First-principles data

At the r2SCAN level, an O atom (neighbours Zn at 2.12 Å (which has 4 O), In at 2.12 Å (4 O), In at 2.14 Å (4 O), In at 2.18 Å (6 O); 1.92 Å from the defect) at an O vacancy holding one H (charge +1; as H on metal; the missing O was bonded to 3 In and 1 Zn; nearest metals In at 2.1 Å, In at 2.2 Å, Zn at 2.2 Å, In at 2.4 Å and Ga at 2.9 Å) in amorphous In-Ga-Zn-O (In:Ga:Zn = 3:1:1) (remark: such values missed their lab check; a learned potential made the glass) shows a C_Q (e²qQ/h) of ¹⁷O of 1.85 MHz and a η (EFG) of 0.77.
According to RPBE, a single Sb adatom on θ-TaN(0001), with a full layer of NH in the places of the next N (remark: not checked against measurements; an idealized termination) has an adatom adsorption energy, E$_{ads}$ = E(slab+atom) − E(slab) − E(atom) of -0.173 eV.
According to PBEsol on r2SCAN geometries, La on Ta's site in amorphous Ta50N32O18 (mean over sites) (remark: not checked against measurements; a learned potential made the glass; only 2 sites gave a value; sites were chosen for an easy hop of the host's atom) has a ΔE‡ for the hop into a neighboring Ta vacancy of 1.00 eV.
According to ωB97X-V, the transition state of the gas-phase ligand exchange Ru(acac)2(CO)2 + Al(CH3)2Cl → Ru(acac)Cl(CO)2 + Al(acac)(CH3)2 (singlet path, step 1 of 2; acac: acetylacetonate) has an Al–O separation for the bond created by the reaction of 1.86 Å and a Mayer bond order of the Al–O bond formed in the reaction of 0.62.
According to PBEsol ΔSCF on r2SCAN+rVV10 geometries, an N atom (bonded to 2 C and Hf; one of 4 alike) of intact adsorbed Hf(NEt2)4 on hydroxylated (-111) face of monoclinic-phase HfO$_{2}$ bearing 2.3 terminal and 2.3 bridging OH groups per square nanometer (adsorbed at an areal density of 0.57/nm²) (remark: its lab check passed, but had no case like this; at best metastable, as a reacted form is lower) has a N 1s core-level binding energy (CLBE, from the surface's pre-adsorption vacuum level, aligned to one measured peak) of 402.12 eV.
At the harmonic transition-state theory on rev-vdW-DF2 level, the reaction Mo((CH3)3CN)2* → Mo((CH3)3CN)* + (CH3)3CN* on Mo/Si-terminated tetragonal MoSi2(110) (remark: this method missed its lab check on barriers) shows a log10(k$_{f}$/s⁻¹) at 200 °C of -1.0, a log10(k$_{f}$/s⁻¹) at 300 °C of 1.4, a log10(k$_{f}$/s⁻¹) at 400 °C of 3.1 and a log₁₀(k_−1/s⁻¹), reverse step, per site with θ = 1 for each reacting adsorbate, T = 300 °C of 4.9.
According to HSE06, a regular Si-Si bond with added F near the interface of Si$_{4}$O$_{5}$N$_{2}$ on Si(001) (0.1 Å into the a-Si$_{4}$O$_{5}$N$_{2}$ from interface 2) (remark: one site in one model; its depth differs with its charge) has a total spin moment in charge state 0 of 1 μB, a nearest-neighbour distance of the F atom (F–Si), q = 0 of 1.581 Å, an IAO charge of the F atom, charge state 0 of -0.54 e and a max. Hirshfeld spin per atom (Si, q = 0) of 0.47 μB.
According to r2SCAN on r2SCAN+rVV10 geometries, a surface Ir atom (bonded to 9 Ir, and to Cl of the adsorbate; 0.1 Å above the adsorbate-free surface's top heavy atom; one of 4 alike) beside intact adsorbed WCl6 on bare Ir(111) (coverage 0.98 per nm²) (remark: at best metastable, as a reacted form is lower) has a ground-state partial charge on Ir from Bader analysis of 0.09 e and a Q$_{Bader}$ of Ir (final state, incl. core-hole charge) of -0.07 e.
At the TASK on r2SCAN geometries level, zirconium-doped rutile GeO$_{2}$ (P42/mnm), 4.17% Ge-site substitution, 1.5×10²¹ cm⁻³ (neutral dopants arranged periodically, fixed undoped r2SCAN cell, without spin-orbit interaction) (remark: not checked against measurements) shows a center of the conduction-band Zr d level relative to the valence band edge of 5.73 eV, an energy above the valence band edge of the bottom of the conduction-band Zr d level of 5.03 eV, a maximum energy of the Zr d band within the conduction band (VBM = 0) of 6.31 eV, a proportion of states occupied in the conduction-band Zr d level of 0.0 % and a Zr-projected weight of the Zr d resonance in the conduction band of 64 %.
At the r2SCAN level, the 11 O atoms (those within 4 Å of the defect) at an O vacancy (charge 0; the missing O was bonded to 2 In and 1 Ga; nearest metals Ga at 1.6 Å, In at 2.0 Å, In at 2.3 Å, In at 3.6 Å and In at 3.7 Å) in amorphous In-Ga mixed oxide with a molar In-to-Ga ratio of 1:1 (remark: not checked against measurements; a learned potential made the glass) shows a mean O 1s ΔBE (initial state, same atoms, defective minus defect-free) of 0.05 eV.
At the ωB97M-V/C-PCM//B3LYP-D4 level, aqueous-phase scission of the aluminum–oxygen bond in Al(OH)$_{2}$(H$_{2}$O)-OAl(OH)$_{2}$(H$_{2}$O) (a molecular model for Al$_{2}$O$_{3}$) by the H$_{2}$PO$_{4}$⁻ ion (3 additional explicit waters, etchant concentration 1 mol/L, via initial coordination of the entering group to the metal) (remark: this method missed its lab check; the metal has fewer neighbors than in many solids, so may react far more easily than its film; the metal may hold too few waters; ωB97M-V's barriers on metals are below measured ones; forms with a further bridge, which can be much lower, were left out) shows a Gibbs free energy barrier at 25 °C (largest rise from the reactants or any preceding minimum) of 35.6 kJ/mol and a log10 of the Eyring rate constant per bond (s⁻¹) at 25 °C and 1 M etchant of 6.6.
According to PBEsol, a 6-atom Nb cluster on α-cristobalite SiO2(101) with 4.9 F per nm² (lowest form found, unreacted with the surface) (remark: the same calculation in r2SCAN+rVV10 missed its lab check; rests on an intact structure that is metastable against reacting with the surface) has an energy released per atom when isolated adatoms aggregate into the cluster (positive if exothermic) of 4.61 eV, an adatom detachment energy (one atom, final state an isolated adatom) of 5.79 eV, an E$_{form}$ per atom (vs. bulk metal) of 2.68 eV, an E_4 + E_2 − E$_{N}$ (adsorbed clusters, N the total number of atoms) of 5.93 eV and an E_3 + E_3 − E$_{N}$ (adsorbed clusters, N the total number of atoms) of 5.87 eV.
At the r2SCAN ΔSCF level, an In atom (with a share of the trapped electrons; neighbours O at 2.07, 2.21, 2.21, 2.38 and 2.42 Å; nearest metal Ga at 2.86 Å; 1.81 Å from the defect) at an O vacancy with one H 3.7 Å away (charge -1; as H on metal; the missing O was bonded to 4 In; the metals nearest to the vacant site are Ga at 1.7 Å, In at 1.7 Å, In at 1.8 Å, In at 3.2 Å and Zn at 3.6 Å) in amorphous In-Ga-Zn-O (In:Ga:Zn = 4:1:1) (remark: not checked against measurements; a learned potential made the glass; it may ionize in a larger cell; metals trap two of the electrons, and in HSE06 such forms are almost never as stable as charge +1; without the cell's charged background, about 0.2 eV higher per unit of positive charge) shows an In 3d core-level shift (CLS) from the mean In binding energy in the pristine film of -0.12 eV.
At the r2SCAN level, an O atom (bonded to 2 Ga and 1 Zn; 2.88 Å from the defect) at interstitial H (charge -1; as H on metal; nearest metals Ga at 1.8 Å, In at 2.1 Å, Ga at 2.5 Å, Zn at 2.6 Å and Ga at 2.6 Å) in amorphous In-Ga-Zn-O (In:Ga:Zn = 1:3:2) (remark: not checked against measurements; a learned potential made the glass; usually not the lowest form at this charge; without the cell's charged background, about 0.2 eV higher per unit of positive charge; with the core hole its sign may differ) shows an initial-state O 1s core-level binding energy shift relative to the O average in the defect-free film of 0.00 eV and an initial-state O 1s core-level binding energy shift relative to the same atom in the defect-free structure of -0.08 eV.
At the PBEsol on HSE06 geometries level, the (C$_{O}$ + Ge$_{Zr}$) complex in monoclinic zirconium(IV) oxide (P2$_{1}$/c, monoclinic) (charge -1, spin 1/2, on the O site with 4 Zr at a mean 2.21 Å, about C1 symmetry, nucleus: Zr with 6 O at 2.07 to 2.29 Å and 1 C at 2.50 Å, 2.5 Å from the atom with the most spin) (remark: this charge is never the stable one) shows a quadrupolar coupling constant of ⁹¹Zr of -26.0 MHz and a local spin population from Voronoi analysis of 0.012 electrons.
At the r2SCAN+rVV10 level, initially clean anatase TiO$_{2}$(001) after adsorption of 0.8 HCl/nm² (1.28 nm² supercell) (remark: a rebuilt layer, which a real surface needn't reach; from a provisional projection; the starting surface has a lower form) shows an average Cl–Ti ICOHP of added Cl bonded to 1 Ti of -4.03 eV and a ⟨ICOBI⟩(Cl–Ti), added Cl, CN_Ti = 1 of 0.78.
At the rev-vdW-DF2 level, B adatom on free-standing monolayer 2H-MoTe$_{2}$ (remark: the same atoms are lower as another defect; such values missed their lab check) shows a (+/0) CTL above the VBM of 0.61 eV, a (+/0) CTL below the CBM of 0.50 eV, a position of the +1/0 defect transition level relative to E$_{vac}$ of -4.47 eV, a (0/−) CTL above the VBM of 1.27 eV, a (0/−) CTL below the CBM of -0.16 eV and a position of the 0/-1 defect transition level relative to E$_{vac}$ of -3.81 eV.
At the RPBE + transition-state theory with a kT/h prefactor level, a Si dangling bond (backed by two Si and one Ge, a centre of the Pb family) near the interface of SiO$_{2}$ on strained Si$_{0.5}$Ge$_{0.5}$(001), lattice-matched in-plane to Si (0.9 Å into the Si0.5Ge0.5 from interface 1, total charge 0, reaction: Si• + HF → Si-F + H) (remark: one path at one site in one model; the released atom ends up bonded, not free; an end point may not be fully relaxed; more than one step, with one saddle converged; not checked against measurements) shows a base-10 logarithm of the zero-point-corrected forward rate in s⁻¹ at 125 °C of 1.3 and a base-10 logarithm of the zero-point-corrected forward rate in s⁻¹ at 400 °C of 6.3.
At the HSE06 on r2SCAN geometries level, a Ga atom (bonded to 4 O; 3.66 Å from the defect) at an O vacancy holding one H (charge -1; as H on metal; the missing O was bonded to 2 In and 2 Ga; nearest metals Ga at 1.6 Å, In at 2.1 Å, Ga at 2.2 Å, In at 2.8 Å and Zn at 3.4 Å) in amorphous In-Ga-Zn-O (In:Ga:Zn = 3:2:1) (remark: such values missed their lab check; a learned potential made the glass; it may ionize in a larger cell; metals trap two of the electrons, and in HSE06 such forms are almost never as stable as charge +1) shows a ⁷¹Ga quadrupole coupling constant (C_Q) of 20.6 MHz.
At the ωB97M(2) with measured sublimation enthalpies and rev-vdW-DF2's formation energy of the solid level, the reaction 2 Ni(iPr-dad)2(g) + 3 Al(CH3CH(CH2)CH3)3(g) → Ni2Al3(s) + 9 CH3C(CH2)CH3(g) + 8 CH3CCH(g) + 8 HCN(g) + 33/2 H2(g) (iPr-dad: 1,4-diisopropyl-1,4-diazabutadiene) (remark: the same calculation in ωB97M-V missed its lab check) shows a ΔH$_{rxn}$(298 K) of 30.21 eV.
According to r2SCAN, Cu on Zn's site at the Zn core of the 30° Shockley partial in cubic zinc monoselenide (ZnSe) (F-43m, cubic) (Burgers vector 1/6⟨112⟩, line along ⟨110⟩, glide plane (111), core structure: glide set, unreconstructed, one defect per 16.0 Å of line) (remark: not checked against measurements) has a bulk defect level (0/-1) above E$_{v}$ of 0.48 eV.
At the HSE06 on r2SCAN+rVV10 geometries level, AlN:Mg,V (25 and 12.5 cat%, respectively), layered hexagonal structure with the layers fixed flat (unstressed, disorder represented by a single Al$_{30}$Mg$_{12}$V$_{6}$N$_{48}$ quasirandom cell) (remark: this method missed its lab check) shows a calculated band-gap energy (counting any defect levels) of 1.17 eV.
At the LAK on r2SCAN geometries level, a Ga atom (bonded to 4 O; 2.77 Å from the defect) at interstitial H (charge +1; as a hydroxyl; nearest metals In at 2.6 Å, In at 2.6 Å, In at 2.8 Å, Ga at 2.8 Å and Ga at 3.0 Å) in amorphous In-Ga mixed oxide with a molar In-to-Ga ratio of 2:1 (remark: such values missed their lab check; a learned potential made the glass) shows a ⁷¹Ga quadrupole coupling constant (C_Q) of -14.4 MHz.
At the optB88-vdW//rev-vdW-DF2 level, HCOO on F-precovered Ru(0001) (11.8 F/nm²) (supercell area of 1.02 nm²) (remark: the same calculation in rev-vdW-DF2 missed its lab check on clean surfaces) shows an energy of formation from H$_{2}$O(g), CH$_{4}$(g) and H$_{2}$(g) of 1.56 eV and an adsorption energy penalty vs. the clean surface (positive = weaker binding) of 1.03 eV.
At the r2SCAN+rVV10 level, a single Co adatom on bare β-Si3N4(0001) (remark: the adatom is metastable, as it's lower once it enters or rearranges the surface; the surface is metastable, as it has a lower form) shows a shortest distance to an N atom at the most stable adsorption site of 1.93 Å, an adatom height at the lowest-energy site, relative to the outermost atom of the clean surface of 0.16 Å, a Bader partial charge at the energetically preferred site of 0.78 e and a Hirshfeld spin moment (absolute value) of the adsorbed atom at its global-minimum adsorption site of 1.96 μB.
At the r2SCAN on HSE06 geometries level, the (Ga$_{Al}$ + Ge$_{Al}$) complex in α-aluminum(III) oxide (R-3c, rhombohedral) (charge 0, spin 1/2, about C3 symmetry, nucleus: Ga with 6 O at 1.90 to 2.05 Å, part of the defect, 2.79 Å from the atom with the most spin) (remark: this charge is never the stable one) shows a ⁶⁹Ga quadrupole coupling constant of 11.5 MHz and a local spin population from Voronoi analysis of -0.002 electrons.
According to PBEsol ΔSCF on r2SCAN geometries, the (Mg$_{B}$ + V$_{N}$) complex in zinc-blende boron nitride (charge -2, atom: B with 1 N at 1.55 Å, 2 B at 1.86 to 1.87 Å and 1 Mg at 2.03 Å, 1.0 Å from the defect) (remark: such values missed their lab check, which had only other elements; the ground state's spin is unsure) has a B 1s BE shift vs. pristine crystal of -2.84 eV.
According to CCSD(T)//ωB97X-D3(BJ), gaseous Ru(allyl)Br(CO) (name: (allyl)bromo(carbonyl)ruthenium) (remark: not checked against measurements) has a VIE of 8.60 eV, an IP_ad of 8.31 eV, an electron affinity at the fixed neutral geometry of 0.78 eV, an adiabatic electron affinity (AEA) of 1.70 eV and a vertical detachment energy (VDE) of the anion of 2.99 eV.
At the LAK on r2SCAN geometries level, an O atom (neighbours Ga at 1.89 Å (which has 4 O), Ga at 1.92 Å (4 O), Ga at 1.93 Å (5 O); 2.17 Å from the defect) at an O vacancy holding one H (charge +1; as H on metal; the missing O was bonded to 3 Ga; nearest metals Ga at 1.9 Å, Ga at 2.0 Å, Ga at 2.4 Å, Ga at 2.8 Å and Ga at 3.6 Å) in amorphous Ga$_{2}$O$_{3}$ (remark: such values missed their lab check; a learned potential made the glass) shows a C_Q (e²qQ/h) of ¹⁷O of 6.11 MHz and a η (EFG) of 0.14.
According to rev-vdW-DF2 with HSE06 band edges, Ti on As's site in α-As2Te3 (C2/m) (on the 4i site with 6 Te neighbours at a mean 2.87 Å, with the pure elements as reservoirs) (remark: not checked against measurements) has a defect formation energy E^f for a mid-gap Fermi level of -1.79 eV and a favoured charge state with the Fermi energy at the middle of the band gap of 1 e.
According to LAK on r2SCAN geometries, a Ga atom (bonded to 4 O; 3.67 Å from the defect) at interstitial H (charge -1; as a hydroxyl; nearest metals Ga at 2.5 Å, Ga at 2.6 Å, Zn at 2.6 Å, Zn at 2.9 Å and Zn at 3.4 Å) in amorphous Ga-Zn mixed oxide with a molar Ga-to-Zn ratio of 1:1 (remark: such values missed their lab check; a learned potential made the glass; metals trap two of the electrons; includes a lasting rearrangement of the glass) has a ⁷¹Ga quadrupole coupling constant (C_Q) of 16.2 MHz.
According to HSE06 on r2SCAN geometries, an extra La atom in amorphous Al3O3N (charge +3, Fermi level at mid-gap, mean over cells' lowest sites) (remark: not checked against measurements; a learned potential made the glass) has a dissolution energy with respect to a free La atom of -6.51 eV.